DFT results

At the DFT-r2SCAN level, NaLiY2O4 [C2] shows a volumetric mass density of 4.29 g/cm^3 and a cohesive energy per atom of 5.87 eV/atom.
According to DFT-r2SCAN, tetragonal ScNbO4 (scandium orthoniobate) [No. 141] has a volumetric mass density of 4.30 g/cm^3, an E_hull (compound itself excluded from the hull) of 179 meV/atom and a cohesive energy per atom of 6.82 eV/atom.
According to DFT-r2SCAN, tetragonal SrMgAsF [No. 129] has a volumetric mass density of 4.11 g/cm^3, an E_hull (compound itself excluded from the hull) of 19 meV/atom and a cohesive energy per atom of 4.11 eV/atom.
According to DFT-r2SCAN, orthorhombic AuGa [No. 62] has a volumetric mass density of 12.48 g/cm^3, an E_hull (compound itself excluded from the hull) of -19 meV/atom, a cohesive energy per atom of 3.35 eV/atom and a D(E_F) of 0.24 per eV per atom.
According to r2SCAN+U+rVV10, orthorhombic W2O5Cl2 [No. 35] has a volumetric mass density of 5.18 g/cm^3 and an E_hull (compound itself excluded from the hull) of 18 meV/atom.
According to DFT-r2SCAN, hexagonal URh6Si4 [No. 187] has a volumetric mass density of 10.10 g/cm^3, a cohesive energy per atom of 6.12 eV/atom and a D(E_F) of 0.33 per eV per atom.
At the r2SCAN+D4 level, orthorhombic GaPH2Cl2 [No. 44] shows a volumetric mass density of 2.42 g/cm^3 and an E_hull (compound itself excluded from the hull) of -39 meV/atom.
At the DFT-r2SCAN level, Sr6C20P3 [P-1] shows a volumetric mass density of 3.18 g/cm^3, a cohesive energy per atom of 6.36 eV/atom and a D(E_F) of 0.18 per eV per atom.
At the r2SCAN+rVV10 level, orthorhombic LuCo2SiC [No. 63] shows a volumetric mass density of 9.01 g/cm^3, an E_hull (compound itself excluded from the hull) of -43 meV/atom, a cohesive energy per atom of 6.01 eV/atom and a D(E_F) of 0.31 per eV per atom.
At the DFT-r2SCAN level, tetragonal HgI4 [No. 115] shows a volumetric mass density of 5.11 g/cm^3, an E_hull (compound itself excluded from the hull) of 71 meV/atom, a cohesive energy per atom of 1.25 eV/atom and a D(E_F) of 0.18 per eV per atom.
According to DFT-PBE, cubic Ru2BeAl [No. 225] has a volumetric mass density of 8.01 g/cm^3, an E_hull (compound itself excluded from the hull) of 114 meV/atom, a cohesive energy per atom of 5.49 eV/atom and a D(E_F) of 0.91 per eV per atom.
At the DFT-r2SCAN level, rhombohedral KYO2 [No. 166] shows a volumetric mass density of 4.15 g/cm^3, an E_hull (compound itself excluded from the hull) of -141 meV/atom and a cohesive energy per atom of 5.68 eV/atom.
According to DFT-r2SCAN, monoclinic PdZr2Se4 [No. 6] has a volumetric mass density of 6.04 g/cm^3, an E_hull (compound itself excluded from the hull) of 46 meV/atom and a cohesive energy per atom of 4.97 eV/atom.
According to DFT-r2SCAN, ZrIn [P4/mmm] has a volumetric mass density of 7.80 g/cm^3 and a D(E_F) of 0.57 per eV per atom.
According to r2SCAN+rVV10, triclinic Ba5CaC12O12N12 [No. 2] has a volumetric mass density of 3.80 g/cm^3, an E_hull (compound itself excluded from the hull) of 5 meV/atom and a cohesive energy per atom of 6.12 eV/atom.
According to DFT-PBE, Mg4Cd2In2Te [I4/mmm] has a volumetric mass density of 5.24 g/cm^3, an E_hull (compound itself excluded from the hull) of 137 meV/atom, a cohesive energy per atom of 1.74 eV/atom and a D(E_F) of 0.32 per eV per atom.
At the DFT-r2SCAN level, rhombohedral ScSbF6 [No. 148] shows a volumetric mass density of 3.45 g/cm^3 and a cohesive energy per atom of 4.75 eV/atom.
At the DFT-r2SCAN level, PaMnB2 [Pnma] shows a volumetric mass density of 11.09 g/cm^3, a cohesive energy per atom of 5.93 eV/atom and a D(E_F) of 0.094 per eV per atom.
At the DFT-r2SCAN level, tetragonal BeBP2 [No. 115] shows a volumetric mass density of 2.59 g/cm^3, an E_hull (compound itself excluded from the hull) of 160 meV/atom, a cohesive energy per atom of 4.45 eV/atom and a D(E_F) of 0.16 per eV per atom.
At the r2SCAN+rVV10 level, ScNb3C4 [P4/mmm] shows a volumetric mass density of 6.78 g/cm^3, an E_hull (compound itself excluded from the hull) of 35 meV/atom, a cohesive energy per atom of 7.65 eV/atom and a D(E_F) of 0.25 per eV per atom.
According to r2SCAN+rVV10, monoclinic PbV2O6 (lead(II) metavanadate) [No. 8] has a volumetric mass density of 5.88 g/cm^3 and a cohesive energy per atom of 5.63 eV/atom. When PbV2O6 (Pnma) is measured, the density is 5.88 g/cm³.
According to r2SCAN+rVV10, trigonal InNb6Se2S6 [No. 147] has a volumetric mass density of 5.96 g/cm^3, an E_hull (compound itself excluded from the hull) of 31 meV/atom, a cohesive energy per atom of 5.62 eV/atom and a D(E_F) of 0.19 per eV per atom.
According to DFT-PBEsol, orthorhombic LiSrP [No. 62] has a volumetric mass density of 3.31 g/cm^3.
At the DFT-PBE level, rhombohedral KLiGaH5 [No. 146] shows a volumetric mass density of 1.57 g/cm^3, an E_hull (compound itself excluded from the hull) of 107 meV/atom and a cohesive energy per atom of 2.19 eV/atom.
At the r2SCAN+rVV10 level, orthorhombic LaPS4 [No. 58] shows a volumetric mass density of 3.39 g/cm^3 and a cohesive energy per atom of 4.65 eV/atom.
At the DFT-r2SCAN level, Ti4Ru5Sb2 [P-3m1] shows a volumetric mass density of 8.85 g/cm^3 and a cohesive energy per atom of 5.62 eV/atom.
According to DFT-r2SCAN, SrMnZnAs2 [P3m1] has a volumetric mass density of 5.21 g/cm^3, an E_hull (compound itself excluded from the hull) of 8 meV/atom and a cohesive energy per atom of 3.31 eV/atom.
According to DFT-r2SCAN, monoclinic Sr3RuRh5P6 [No. 5] has a volumetric mass density of 6.39 g/cm^3, an E_hull (compound itself excluded from the hull) of 22 meV/atom, a cohesive energy per atom of 5.02 eV/atom and a D(E_F) of 0.47 per eV per atom.
According to DFT-r2SCAN, NaZnBi [P4/nmm] has a volumetric mass density of 6.38 g/cm^3, an E_hull (compound itself excluded from the hull) of 8 meV/atom, a cohesive energy per atom of 1.89 eV/atom and a D(E_F) of 0.12 per eV per atom.
At the DFT-r2SCAN level, cubic La3Sb5O12 [No. 217] shows a volumetric mass density of 5.77 g/cm^3, an E_hull (compound itself excluded from the hull) of -44 meV/atom and a cohesive energy per atom of 5.30 eV/atom.
According to PBE+D3, orthorhombic TaNbO5 [No. 31] has a volumetric mass density of 5.98 g/cm^3.
According to r2SCAN+rVV10, cubic Cs2NaCoF6 [No. 225] has a volumetric mass density of 4.80 g/cm^3, an E_hull (compound itself excluded from the hull) of 12 meV/atom and a cohesive energy per atom of 4.11 eV/atom.